Within HSE06 with spin–orbit coupling, the In0.25Al0.3125Ga0.4375N/gallium nitride heterojunction on GaN(0001) is found to have a conduction-band offset (GaN minus In0.25Al0.3125Ga0.4375N) of 0.318 eV, a theoretical E_g(In0.25Al0.3125Ga0.4375N) of 2.90 eV and a theoretical E_g(GaN) of 3.22 eV.
Within HSE06 with spin–orbit coupling, the Si0.65625Ge0.34375/Si0.84375Ge0.15625 heterojunction on Si(001) is found to have a conduction-band offset (Si0.84375Ge0.15625 minus Si0.65625Ge0.34375) of -0.0702 eV, a valence-band offset (Si0.65625Ge0.34375 minus Si0.84375Ge0.15625) of 0.196 eV, a theoretical E_g(Si0.65625Ge0.34375) of 0.875 eV and a theoretical E_g(Si0.84375Ge0.15625) of 1.00 eV.
Within HSE06 with spin–orbit coupling, GaAs/Al0.125Ga0.875As0.75P0.25 on GaAs(001) is found to have a conduction-band offset (Al0.125Ga0.875As0.75P0.25 minus GaAs) of 0.201 eV, a valence-band offset (GaAs minus Al0.125Ga0.875As0.75P0.25) of 0.147 eV, a theoretical E_g(GaAs) of 1.30 eV and a theoretical E_g(Al0.125Ga0.875As0.75P0.25) of 1.65 eV.
the In0.125Ga0.875As/AlAs0.3125P0.6875 heterojunction on GaAs(001) was studied in HSE06 with spin–orbit coupling, where its conduction-band offset (AlAs0.3125P0.6875 minus In0.125Ga0.875As) equals -0.0509 eV, its valence-band offset (In0.125Ga0.875As minus AlAs0.3125P0.6875) equals 0.842 eV, its theoretical E_g(In0.125Ga0.875As) equals 1.09 eV and its theoretical E_g(AlAs0.3125P0.6875) equals 1.88 eV.
Within HSE06 with spin–orbit coupling, the gallium arsenide/Al0.8125Ga0.1875As0.125P0.875 heterojunction on GaAs(001) is found to have a conduction-band offset (Al0.8125Ga0.1875As0.125P0.875 minus GaAs) of -0.196 eV, a valence-band offset (GaAs minus Al0.8125Ga0.1875As0.125P0.875) of 0.735 eV, a theoretical E_g(GaAs) of 1.30 eV and a theoretical E_g(Al0.8125Ga0.1875As0.125P0.875) of 1.84 eV.
the gallium arsenide/In0.4375Ga0.5625As0.25P0.75 heterojunction on GaAs(110) was studied in HSE06 with spin–orbit coupling, where its conduction-band offset (In0.4375Ga0.5625As0.25P0.75 minus GaAs) equals 0.0719 eV, its valence-band offset (GaAs minus In0.4375Ga0.5625As0.25P0.75) equals 0.284 eV, its theoretical E_g(GaAs) equals 1.30 eV and its theoretical E_g(In0.4375Ga0.5625As0.25P0.75) equals 1.66 eV.
the Al0.1875Ga0.8125As/Al0.125Ga0.875As0.625P0.375 heterojunction on AlAs(001) was studied in HSE06 with spin–orbit coupling, where its conduction-band offset (Al0.125Ga0.875As0.625P0.375 minus Al0.1875Ga0.8125As) equals 0.130 eV, its valence-band offset (Al0.1875Ga0.8125As minus Al0.125Ga0.875As0.625P0.375) equals 0.0609 eV, its theoretical E_g(Al0.1875Ga0.8125As) equals 1.51 eV and its theoretical E_g(Al0.125Ga0.875As0.625P0.375) equals 1.70 eV.
Within HSE06 with spin–orbit coupling, Al0.75Ga0.25P/GaP on Al0.75Ga0.25P(001) is found to have a conduction-band offset (GaP minus Al0.75Ga0.25P) of 0.396 eV, a valence-band offset (Al0.75Ga0.25P minus GaP) of -0.468 eV, a theoretical E_g(Al0.75Ga0.25P) of 2.24 eV and a theoretical E_g(GaP) of 2.17 eV.